Computed values

a collision-limit estimate on ωB97M-V//PBE0-D3(BJ) with Lindemann falloff run on gas-phase reaction Si(CH3)3(OC(CF3)(CHC(CF3)(O))) → Si(CH3)2(OC(CF3)(CHC(CF3)(O))) + CH3 (remark: not checked against measurements) finished: log10 of an upper bound on the rate constant in s⁻¹ at 300 °C, in 100 Pa of N2 = 3.5
a collision-limit estimate on ωB97M(2)//PBE0-D3(BJ) with Lindemann falloff run on gas-phase reaction Al(hfac)Cl2 → Al(CF3C(O)CHCO)Cl2 + CF3, hfac: hexafluoroacetylacetonate (remark: not checked against measurements) finished: log10 of an upper bound on the rate constant in s⁻¹ at 300 °C, in 100 Pa of N2 = -15.9
a collision-limit estimate on ωB97M-V//PBE0-D3(BJ) with Lindemann falloff run on gas-phase reaction CH3NC(CH3)NCH2 → CH3CNCH3 + CH2N (remark: not checked against measurements) finished: log10 of an upper bound on the rate constant in s⁻¹ at 300 °C, in 100 Pa of N2 = -9.1
a collision-limit estimate on ωB97M(2)//PBE0-D3(BJ) with Lindemann falloff run on gas-phase reaction Al(C2H5)F2 → Al(CH2)F2 + CH3 (remark: not checked against measurements) finished: log10 of an upper bound on the rate constant in s⁻¹ at 300 °C, in 100 Pa of N2 = -13.7
a collision-limit estimate on PBE0-D3(BJ) with Lindemann falloff run on gas-phase reaction SiI3N(CH3)2 → SiI3NCH3 + CH3 (remark: not checked against measurements; a structure keeps a stray imaginary mode) finished: log10 of an upper bound on the rate constant in s⁻¹ at 300 °C, in 100 Pa of N2 = -12.2
a collision-limit estimate on PBE0-D3(BJ) with Lindemann falloff run on gas-phase reaction CHF3 → CHF2 + F (remark: not checked against measurements) finished: log10 of an upper bound on the rate constant in s⁻¹ at 300 °C, in 100 Pa of N2 = -31.7
a collision-limit estimate on r²SCAN-D4//PBE0-D3(BJ) with Lindemann falloff run on gas-phase reaction CH2CHCHO → CH2CH + HCO (remark: not checked against measurements) finished: log10 of an upper bound on the rate constant in s⁻¹ at 300 °C, in 100 Pa of N2 = -16.7
a collision-limit estimate on r²SCAN-D4//PBE0-D3(BJ) with Lindemann falloff run on the gas-phase reaction CH3CH2CH2N(CH3)CH3 → CH3CH2CH2 + N(CH3)2 (remark: not checked against measurements) finished: log10 of an upper bound on the rate constant in s⁻¹ at 300 °C, in 100 Pa of N2 = -5.3
a collision-limit estimate on PBE0-D3(BJ) with Lindemann falloff run on gas-phase reaction CH3N(CH3)CH2CHNCH3 → CH3N(CH3)CH2CHN + CH3 (remark: not checked against measurements) finished: log10 of an upper bound on the rate constant in s⁻¹ at 300 °C, in 100 Pa of N2 = -8.9
a collision-limit estimate on ωB97M-V//PBE0-D3(BJ) with Lindemann falloff run on gas-phase reaction BBr3 → BBr2 + Br (remark: not checked against measurements) finished: log10 of an upper bound on the rate constant in s⁻¹ at 300 °C, in 100 Pa of N2 = -23.9
a collision-limit estimate on r²SCAN-D4//PBE0-D3(BJ) with Lindemann falloff run on gas-phase reaction Al(CH3CH(CH2)CH3)2(CH2CHCH2) → Al(CH3CH(CH2)CH3)2 + CH2CHCH2 (remark: not checked against measurements) finished: log10 of an upper bound on the rate constant in s⁻¹ at 300 °C, in 100 Pa of N2 = -4.7
transition-state theory on ωB97M(2)//PBE0-D3(BJ) with Lindemann falloff run on gas-phase reaction Co(EtCp)2 → Co(EtCp)(CH3) + cyclo[C(CH2)CHCHCHCH] (remark: the same calculation in ωB97M-V missed its lab check on main-group rates; the saddle lies below the separated products; far from the other functionals; a ground state's spin is unsure; a bond opens before this saddle, over an unknown barrier; the products need a change of spin) finished: log10 of an upper bound on the rate constant in s⁻¹ at 300 °C, in 100 Pa of N2 = -14.7